First-principles data

When polar orthorhombic HfO$_{2}$ (space group 29) with cation-site Nd at 6.25% and compensating O vacancies on 1.56% of the O sublattice ((111) film at +2% biaxial strain, one quasi-random Hf30Nd2O63 cell, uniform polarization reversal with the polar and spacer layers swapping roles) is calculated with r2SCAN+rVV10 (remark: not checked against measurements), the energy difference between the reversed and initial states at fixed dopant positions is 15.2 meV per formula unit, the P$_{s}$ = ΔP/2 along the c axis is 40.6 μC/cm² and the out-of-plane component of the spontaneous polarization (P$_{s}$) is 23.1 μC/cm².
We ran r2SCAN+rVV10 on polar orthorhombic (Pca21) ZrO2 with Nb on 6.25% of the cation sites and N on 3.12% of the anion sites (stress-free, one quasi-random Zr30Nb2O62N2 cell, uniform polarization reversal with the polar and spacer layers swapping roles) (remark: not checked against measurements) and found that its energy difference between the reversed and initial states at fixed dopant positions is 2.8 meV per formula unit and its P$_{s}$ = ΔP/2 along the c axis is 54.3 μC/cm².
We ran r2SCAN on o-HfO$_{2}$ (Pca2_1) anion-codoped with N (1.56% of the anion sites) and H (1.56% of the anion sites) (stress-free, Hf32O62NH cell, uniform polarization reversal with the polar and spacer layers swapping roles) (remark: not checked against measurements) and found that its energy difference between the reversed and initial states at fixed dopant positions is 17.6 meV per formula unit and its P$_{s}$ = ΔP/2 along the c axis is 51.8 μC/cm².
We ran LDA on polar orthorhombic Hf$_{0.5}$Zr$_{0.5}$O$_{2}$ (space group 29) with cation-site Zn at 3.12% and compensating O vacancies on 1.56% of the O sublattice ((001) film at +2% biaxial strain, one quasi-random Zr16Hf15ZnO63 cell, uniform polarization reversal through the tetragonal structure) (remark: not checked against measurements; the tetragonal structure is no minimum here, so the path may pass by others) and found that its energy difference between the reversed and initial states at fixed dopant positions is 8.4 meV per formula unit and its P$_{s}$ = ΔP/2 along the c axis is 46.2 μC/cm².